DFT results

non-crystalline Ga2O3, Ga atom (bonded to 5 O; 2.71 Å from the defect) at an O vacancy holding two H (charge +2; as one H on metal and a hydroxyl; the missing O was bonded to 3 Ga; nearest metals Ga at 1.9 Å, Ga at 2.3 Å, Ga at 2.5 Å, Ga at 2.7 Å and Ga at 2.9 Å) | r²SCAN (remark: such values missed their lab check; a learned potential made the glass) | quadrupole interaction constant C_Q of the ⁷¹Ga nucleus 20.9 MHz | asymmetry parameter η of the electric field gradient tensor 0.67
amorphous In-Ga-Zn-O (In:Ga:Zn = 4:1:1), O atom (neighbours Zn at 1.95 Å (which has 4 O), Zn at 1.99 Å (5 O), Zn at 2.13 Å (4 O), In at 2.14 Å (3 O); 3.32 Å from the defect) at an O vacancy with one H 4.2 Å away (charge 0; as H on metal; the missing O was bonded to 1 In and 2 Ga; the metals nearest to the vacant site are In at 1.9 Å, Zn at 2.0 Å, In at 2.4 Å, In at 2.5 Å and Ga at 3.4 Å) | r²SCAN (remark: not checked against measurements; a learned potential made the glass; the structure isn't a minimum in HSE06; this form is never the stable one in HSE06) | ¹⁷O isotropic hyperfine coupling constant -30.4 MHz | smallest-magnitude principal value of the ¹⁷O hyperfine tensor -19.0 MHz | intermediate-magnitude principal value of the ¹⁷O hyperfine tensor -19.2 MHz | ¹⁷O hyperfine principal value (largest in magnitude) -52.9 MHz
reaction Rh(MeCp)(chd)* → Rh(chd)* + (MeCp)* on Rh(100), chd: 1,3-cyclohexadiene | rev-vdW-DF2 (remark: this method missed its lab check; the path may rise further; only an estimate, as no saddle converged) | transition-state level on the energy profile, with the gas-phase reactant as zero -1.55 eV
zinc-blende gallium(III) phosphide (space group F-43m), P vacancy, net spin moment: 0 μB for charge +3, 1 μB for charge +2 | r²SCAN (remark: one charge is never the lowest (negative U); other motions may carry the capture; one charge would lose its carrier to a band; such barriers missed their lab check, and real ones can be far lower) | Marcus electron-capture barrier, q = +3 1.57 eV
V_O near the amorphous-Al2O3/SnO(001) interface, a-Al2O3 side, 2.6 Å from interface 2, site with 3 Al nearest neighbors | TASK (remark: one site in one model; one charge is only metastable; a lower structure may be missing; the same calculation in HSE06 missed its lab check) | thermodynamic charge transition level ε(+2/0) referenced to the SnO valence band maximum -0.13 eV
AlN(10-10) with OH and H coadsorbed one per site on all first-layer Al and N atoms respectively, band of the O-H stretch of weakly hydrogen-bonded OH bonded to Al (one mode per cell) at the reacting site after the step O-H* + MoO2Cl2 → O-MoO2Cl* + HCl, supercell cross-section 0.9 nm² | r2SCAN+rVV10 (remark: the product may have lower forms) | bond length averaged over the stretching bonds 0.964 Å | Cartesian force constant of the bonded pair projected onto the bond axis 48.8 eV/Å² | d(H···O) 2.53 Å
α-Al2O3 (space group R-3c), Si on Al's site next to interstitial O, charge 0, spin 1/2, about C1 symmetry, nucleus: O with 3 Al at 1.83 to 1.94 Å and 1 O at 1.89 Å, 1.89 Å from the atom with the most spin | HSE (remark: this charge is never the stable one) | smallest-magnitude principal value of the ¹⁷O hyperfine tensor 16.1 MHz | intermediate-magnitude principal value of the ¹⁷O hyperfine tensor 16.7 MHz | largest-magnitude principal value of the ¹⁷O hyperfine tensor -226 MHz | core spin-polarisation contribution to A_iso(¹⁷O) 68.4 MHz
La atom dissolved interstitially in amorphous Nb2O5, +3 charge state, average over supercells | r2SCAN+rVV10 on r2SCAN geometries (remark: not checked against measurements; a learned potential made the glass; a lower path may be missing; the glass settles at the lowest site, which raises the barrier) | barrier to diffuse 10 Å from its lowest-energy site 2.75 eV
CH2CH* dissociation into CH2* and CH* on the Si/Ti-terminated Ti5Si3(0001) surface | rev-vdW-DF2 (remark: not checked against measurements; the program warned about an electronic state) | Δ_rE for separately adsorbed species -0.42 eV
Ga-Zn-O in the amorphous phase (Ga:Zn at. ratio 5:1), Ga atom (bonded to 5 O; 3.39 Å from the defect) at an O vacancy with two H 2.7 and 4.2 Å away (charge +2; as one H on metal and a hydroxyl; the missing O was bonded to 3 Ga; the metals nearest to the vacant site are Ga at 2.0 Å, Ga at 2.1 Å, Ga at 2.4 Å, Ga at 2.8 Å and Ga at 3.4 Å) | r²SCAN (remark: such values missed their lab check; a learned potential made the glass) | quadrupole interaction constant C_Q of the ⁷¹Ga nucleus -13.6 MHz | asymmetry parameter η of the electric field gradient tensor 0.79
2H-tungsten diselenide, Ca on the W site | HSE (remark: a further charge may be stable) | most positive stable charge 0.00 e
Zn4SeS3 (space group P-43m), interstitial Ti, an ordered alloy | HSE (remark: a lower state may be missing; this method missed its lab check on levels) | ZPL position for hole capture by a center of charge +1 1.89 eV | reorganization energy for hole capture by the q = +1 defect 0.28 eV | mean phonon energy of the q → q + 1 hole-capture transition with q = +1 32 meV | S (Huang–Rhys, lower bound) for h⁺ capture at q = +1 8.8 | classical hole capture barrier from the configuration coordinate diagram (initial charge +1) 2.34 eV | emission peak energy for radiative hole capture in charge state +1 1.61 eV
H2 adsorbed on Si-terminated RhSi(011) (MnP type, axes b < a < c) carrying 12.6 preadsorbed Si per nm², cell cross-section 1.58 nm^2 | r2SCAN+rVV10//rev-vdW-DF2 (remark: the same calculation in rev-vdW-DF2 missed its lab check on clean surfaces; the search may have missed a lower arrangement of the layer) | energy of adsorption (negative = exothermic) -0.06 eV | shift in adsorption energy vs. the clean surface (positive if weaker) -0.01 eV
reaction NH* + O* → OH* + N* on Sc/Si-terminated ScSi(010) (axes c < a < b) | rev-vdW-DF2 (remark: not checked against measurements) | Δ_rE for separately adsorbed species 0.11 eV
zinc-blende GaSb (space group F-43m), vacancy of Sb, charge +1, atom: Ga with 3 Sb at 2.60 to 2.61 Å, 3.2 Å from the defect | r²SCAN | QTAIM atomic charge of Ga in the ground state 0.31 e | change in Ga Bader charge relative to the perfect crystal 0.00 e
solid C10H30O11Si8 (SMILES C[Si]1(C)O[Si]2(C)O[Si]3(C)O[Si](C)(C)O[Si]4(C)O[Si](C)(O2)O[Si](C)(O1)O[Si](C)(O3)O4), molecular crystal, space group Pnna, 8 formula units per primitive cell | rev-vdW-DF2 | ρ 1.474 g cm⁻³ | length of the shortest crystallographic axis 8.410 Å | second-largest lattice constant 16.726 Å | maximum lattice parameter, max(a, b, c) 35.293 Å
reaction Ru(chd)(CO)3* → Ru(chd)(CO)2* + CO* on Ru(10-15) precovered with 5.9 NH per nm², 1.69 nm² cell, chd: 1,3-cyclohexadiene | rev-vdW-DF2 (remark: this method missed its lab check on clean surfaces' barriers; the layer rearranges into a higher form than its reference, and a lower one may exist; the search may have missed a lower arrangement of the layer; the clean surface was searched harder than the layer; it binds differently on the clean surface) | transition-state energy relative to that on the clean surface, both referenced to the gas phase 1.47 eV
hexagonal lanthana (space group P-3m1), Sr on the La site, net spin moment: 2 μB for charge +1, 1 μB for charge 0 | HISS (remark: the same atoms are lower as another defect) | configuration coordinate displacement ΔQ for the +1/0 transition 3.85 amu^½ Å | maximum ionic displacement between the +1 and 0 charge states 0.14 Å
amorphous Ga-Zn oxide (Ga:Zn = 1:1), O atom (bonded to 1 Ga and 2 Zn; 2.84 Å from the defect) at interstitial H (charge +1; as a hydroxyl; nearest metals Zn at 2.3 Å, Ga at 2.3 Å, Zn at 2.4 Å, Ga at 2.6 Å and Ga at 2.6 Å) | r²SCAN (remark: such values missed their lab check; a learned potential made the glass) | ¹⁷O quadrupole coupling constant (C_Q) 4.33 MHz | asymmetry parameter η of the electric field gradient tensor 0.61
In-Zn-O in the amorphous phase (In:Zn at. ratio 1:1), O atom (bonded to 1 In and 3 Zn; 3.97 Å from the defect) at interstitial H (charge -1; as H on metal; nearest metals Zn at 1.6 Å, In at 1.9 Å, Zn at 2.2 Å, In at 3.2 Å and In at 3.2 Å) | HSE06 on r2SCAN geometries (remark: such values missed their lab check; a learned potential made the glass; usually not the lowest form at this charge; the sign means little, as η is near 1) | ¹⁷O quadrupole coupling constant (C_Q) 1.72 MHz
adsorbed CHOH on Mo(110) with preadsorbed CO at 10.7 per nm², cell cross-section 1.12 nm^2 | rev-vdW-DF2 | shortest adsorbate-to-substrate C–Mo bond distance 2.18 Å | shortest adsorbate-to-substrate O–Mo bond distance 2.22 Å | intra-adsorbate C–H bond length 1.12 Å | intra-adsorbate C–O bond length 1.41 Å | intra-adsorbate O–H bond length 1.02 Å
HfO2/SiO2 gate stack on Si(001), Si atom (bonded to 4 Si at 2.34 to 2.38 Å; 2.7 Å from the defect's centre; 1.8 Å into the Si from the Si/SiO2 interface at the channel's upper face) at interstitial H (charge -1; 0.9 Å into the Si from the Si/SiO2 interface at the channel's upper face) in a stack | r2SCAN ΔSCF on HSE06 geometries (remark: atoms' shifts narrowly missed their lab check; one small model of the interface; the frozen core made Si's shifts 12% too large in test molecules) | Si 2p XPS chemical shift from the mean binding energy inside the defect-free silicon -0.86 eV
Al3Ni2 (space group P-3m1), F at a vacancy of Ni near Ni on Al's site, replacing one 1a Al atom | GGA-PBEsol (remark: not checked against measurements) | formation energy relative to that of off-center F on Al's site, at the 1a Al site -0.82 eV
gas-phase ion-pair formation e⁻ + MnCp(CO)(OH2) → MnCp(CO)⁻ + H2O⁺ + e⁻ | PBE0-D3(BJ)//ωB97X-D3(BJ) (remark: not checked against measurements; a ground state's spin is unsure) | thermodynamic energy threshold E_thr at 0 K 12.04 eV